DFT results

Within HISS, the (110) surface of CuZnBi (F-43m) (4.4 Å film) is found to have a calculated E_g of 0.00 eV.